Compound & Symmetry & Case & Theory & Remark & Result \\
\hline
cubic diamond (C) & - & platinum at a substitutional site (Pt_C), net spin 1 μB at charge +1 and 0 μB at charge 0 & HSE06 & the spin is unsure; such values missed their lab check & spectral width of the emission at T = 0 K (h⁺ capture, initial q = 0) 0.22 eV \\
rocksalt MgO & - & lead-for-magnesium substitution (Pb_Mg), net spin 0 μB at charge +2 and 1 μB at charge +1 & HSE06 & such values missed their lab check & photoluminescence linewidth at 0 K for recombination of a conduction-band electron with the defect in charge state +2 0.84 eV; spectral width of the emission at T = 0 K (h⁺ capture, initial q = +1) 0.76 eV \\
beta-Si₃N₄ & - & silicon-on-nitrogen antisite neighboring an interstitial hydrogen atom (Si_N–Hᵢ), on the N site with 3 Si neighbours at a mean 1.74 Å, net spin 0 μB at charge +2 and 1 μB at charge +1, in a metastable form at charge +2 & DD-r²SCAN & one charge is never the lowest (negative U); the pair isn't bound at some charges; such values missed their lab check & photoluminescence linewidth at 0 K for recombination of a conduction-band electron with the defect in charge state +2 0.68 eV \\
cubic BN & - & boron vacancy (V_B), net spin 1 μB at charge -2 and 0 μB at charge -3 & r²SCAN & such values missed their lab check & photoluminescence linewidth at 0 K for recombination of a conduction-band electron with the defect in charge state -2 0.62 eV; spectral width of the emission at T = 0 K (h⁺ capture, initial q = -3) 0.44 eV \\
cubic Y₂O₃ & Ia3̄, #206 & zirconium-for-yttrium substitution (Zr_Y), on the Y site with 6 O neighbours at a mean 2.28 Å, net spin 0 μB at charge +1 and 1 μB at charge 0, in a metastable form at charge +1 & HISS & the host also self-traps holes; such values missed their lab check & spectral width of the emission at T = 0 K (h⁺ capture, initial q = 0) 0.61 eV \\
4H-SiC & - & silicon-on-carbon antisite neighboring an interstitial fluorine atom (Si_C–Fᵢ), on the quasi-cubic site of C, net spin 1 μB at charge +2 and 0 μB at charge +1, in a metastable form at charge +1 & r²SCAN & one charge is never the lowest (negative U); one charge would lose its carrier to a band; such values missed their lab check & photoluminescence linewidth at 0 K for recombination of a conduction-band electron with the defect in charge state +2 0.47 eV \\
HfZrO4 & Pc & Y on Zr's site next to a vacancy of O, on the O site with 1 Hf + 2 Zr neighbours at a mean 2.11 Å, net spin 0 μB at charge +1 and 1 μB at charge 0 & HSE06 & the host also self-traps holes; such values missed their lab check & spectral width of the emission at T = 0 K (h⁺ capture, initial q = 0) 0.51 eV \\
zincblende SiGe & F4̄3m, #216 & germanium vacancy neighboring an interstitial oxygen atom (V_Ge–Oᵢ), an ordered alloy, net spin 0 μB at charge 0 and 1 μB at charge -1, in a metastable form at charge -1 & HSE06 & such values missed their lab check & photoluminescence linewidth at 0 K for recombination of a conduction-band electron with the defect in charge state 0 0.11 eV; spectral width of the emission at T = 0 K (h⁺ capture, initial q = -1) 0.10 eV \\
α-Al₂O₃ & - & tellurium-for-oxygen substitution (Te_O), net spin 1 μB at charge +3 and 0 μB at charge +2, in a metastable form at charge +3 & HSE06 & one charge is never the lowest (negative U); such values missed their lab check & photoluminescence linewidth at 0 K for recombination of a conduction-band electron with the defect in charge state +3 0.69 eV; spectral width of the emission at T = 0 K (h⁺ capture, initial q = +2) 0.62 eV \\
zinc-blende InP & F-43m & Pt on In's site, net spin 2 μB at charge +1 and 3 μB at charge 0 & DD-r²SCAN & the spin is unsure; such values missed their lab check & photoluminescence linewidth at 0 K for recombination of a conduction-band electron with the defect in charge state +1 0.13 eV; spectral width of the emission at T = 0 K (h⁺ capture, initial q = 0) 0.11 eV \\
hexagonal La₂O₃ & P3̄m1, #164 & antimony-for-lanthanum substitution (Sb_La), net spin 0 μB at charge 0 and 1 μB at charge -1 & HISS & one charge is never the lowest (negative U); the host also self-traps holes; such values missed their lab check & spectral width of the emission at T = 0 K (h⁺ capture, initial q = -1) 0.49 eV \\
wurtzite AlN & - & manganese-for-aluminum substitution (Mn_Al), net spin 2 μB at charge +2 and 3 μB at charge +1 & DD-r²SCAN & such values missed their lab check & photoluminescence linewidth at 0 K for recombination of a conduction-band electron with the defect in charge state +2 0.66 eV \\
monoclinic Ga₂O₃ & - & carbon-for-oxygen substitution neighboring an oxygen vacancy (C_O–V_O), on the O site with 4 Ga neighbours at a mean 2.01 Å and the O site with 3 Ga neighbours at a mean 1.87 Å, net spin 0 μB at charge +2 and 1 μB at charge +1, in a metastable form at charge +1 & DD-r²SCAN & one charge is never the lowest (negative U); one vibration describes it poorly; the host also self-traps holes; such values missed their lab check & spectral width of the emission at T = 0 K (h⁺ capture, initial q = +1) 0.47 eV \\
indium gallium zinc oxide InGaZnO₄ & P2/m, #10 & aluminum-for-zinc substitution neighboring an indium vacancy (Al_Zn–V_In), with its cations ordered, on the In site with 6 O neighbours at a mean 2.19 Å, net spin 1 μB at charge +1 and 2 μB at charge 0, in a metastable form at charge +1 & DD-r²SCAN & the same atoms are lower as another defect; may be a broken-symmetry spin state; one charge is never the lowest (negative U); the spin is unsure; such values missed their lab check & photoluminescence linewidth at 0 K for recombination of a conduction-band electron with the defect in charge state +1 0.51 eV \\
m-HfO₂ & - & nitrogen-for-oxygen substitution neighboring an oxygen vacancy (N_O–V_O), on the O site with 3 Hf neighbours at a mean 2.08 Å and the O site with 3 Hf neighbours at a mean 2.08 Å, net spin 0 μB at charge +3 and 1 μB at charge +2, in a metastable form at charge +2 & HISS & one charge is never the lowest (negative U); the host also self-traps holes; such values missed their lab check & spectral width of the emission at T = 0 K (h⁺ capture, initial q = +2) 0.53 eV \\
2H-WSe₂ & - & selenium vacancy (V_Se), net spin 0 μB at charge 0 and 1 μB at charge -1 & DD-r²SCAN & such values missed their lab check & photoluminescence linewidth at 0 K for recombination of a conduction-band electron with the defect in charge state 0 0.10 eV; spectral width of the emission at T = 0 K (h⁺ capture, initial q = -1) 0.09 eV \\